vdW-DF-cx gives Ga3Zr(100) in I4/mmm, No. 139 (film 9.7 angstroms in thickness) (remark: doubtful: it includes the strain energy of another functional's geometry) an E_surf of 1.80 J/m^2. r2SCAN predicts that Be2BrN2Y(11-20) in P-6m2, No. 187 (film 9.4 angstroms in thickness) (remark: doubtful: it includes the strain energy of another functional's geometry) has an E_surf of -1.00 J/m^2.